DFT results

Crystal & Space group & Theory & Remark & Result \\
\hline
Cr$_{2}$Ti$_{4}$Ge$_{5}$ & #72 & r²SCAN & - & maximum magnetic moment on an individual atom 2.41 μ_B; magnetization 0.00 T; absolute spin polarisation at the Fermi level 0.00 %; magnetic energy difference ΔE = E$_{other}$ − E$_{FM}$ (lowest-energy other order) -148 meV per magnetic atom \\
RhBa$_{2}$O$_{4}$ & #139 & r²SCAN & the magnetic order is undecided & maximum magnetic moment on an individual atom 0.59 μ_B; magnetization 0.12 T; absolute spin polarisation at the Fermi level 85 %; magnetic energy difference ΔE = E$_{other}$ − E$_{FM}$ (lowest-energy other order) 0.0 meV per magnetic atom \\
Fe6Zn5 & C2/m & r²SCAN & - & maximum magnetic moment on an individual atom 2.83 μ_B; magnetization 1.24 T; absolute spin polarisation at the Fermi level 38 %; magnetic energy difference ΔE = E$_{other}$ − E$_{FM}$ (lowest-energy other order) 58 meV per magnetic atom \\
FeWO4Cl & P4/nmm & r²SCAN+U+rVV10 & - & maximum magnetic moment on an individual atom 3.94 μ_B; magnetization 0.00 T; magnetic energy difference ΔE = E$_{other}$ − E$_{FM}$ (lowest-energy other order) -32 meV per magnetic atom \\
Mn$_{2}$P$_{4}$O$_{13}$ & #14 & r²SCAN+U & - & maximum magnetic moment on an individual atom 3.35 μ_B; magnetization 0.00 T; magnetic energy difference ΔE = E$_{other}$ − E$_{FM}$ (lowest-energy other order) -3 meV per magnetic atom \\
MnNbOF5·4H2O & P2_1, No. 4 & r²SCAN+rVV10 & - & maximum magnetic moment on an individual atom 4.16 μ_B; magnetization 0.00 T; magnetic energy difference ΔE = E$_{other}$ − E$_{FM}$ (lowest-energy other order) -2 meV per magnetic atom \\
La$_{4}$Ge$_{2}$Bi & #122 & r²SCAN & the magnetic order is undecided & maximum magnetic moment on an individual atom 0.07 μ_B; magnetization 0.04 T; absolute spin polarisation at the Fermi level 32 %; magnetic energy difference ΔE = E$_{other}$ − E$_{FM}$ (lowest-energy other order) 2 meV per magnetic atom \\
AlNi$_{6}$Co & #123 & r²SCAN & - & maximum magnetic moment on an individual atom 2.10 μ_B; magnetization 0.72 T; absolute spin polarisation at the Fermi level 63 %; magnetic energy difference ΔE = E$_{other}$ − E$_{FM}$ (lowest-energy other order) 16.7 meV per magnetic atom \\
α-copper(II) pyroarsenate & - & r²SCAN & - & maximum magnetic moment on an individual atom 0.70 μ_B; magnetization 0.00 T; magnetic energy difference ΔE = E$_{other}$ − E$_{FM}$ (lowest-energy other order) -27 meV per magnetic atom \\
Mo$_{2}$MgLa$_{4}$O$_{12}$ & #148 & r²SCAN+U & - & maximum magnetic moment on an individual atom 0.53 μ_B; magnetization 0.00 T; magnetic energy difference ΔE = E$_{other}$ − E$_{FM}$ (lowest-energy other order) -4.8 meV per magnetic atom \\
GdMnO$_{3}$ (gadolinium manganite) & #62 & r²SCAN+U & - & maximum magnetic moment on an individual atom 6.85 μ_B; magnetization 0.60 T; magnetic energy difference ΔE = E$_{other}$ − E$_{FM}$ (lowest-energy other order) -11 meV per magnetic atom \\
V$_{3}$LiO$_{3}$F$_{7}$ & #1 & r²SCAN+U & the magnetic order is undecided & maximum magnetic moment on an individual atom 0.82 μ_B; magnetization 0.00 T; magnetic energy difference ΔE = E$_{other}$ − E$_{FM}$ (lowest-energy other order) -2.9 meV per magnetic atom \\